formula & space group & system & functional & result \\
\hline
Sc₃CoAl₃Sn₂ & P31m & aluminum-site gallium, 1 in 9 & r²SCAN & substitution energy 0.12 eV \\
BaSrTe₂ & R3m & (11-20) slab, 7.0 Å film & HSE06 & ionization potential 4.46 eV \\
InAl3GaP3As2 & Cm & - & HSE06 & energy of formation -0.56 eV per atom \\
LaZn₄ & Cmcm & (100) slab, 6.2 Å film & r2SCAN+SOC & work function 3.77 eV \\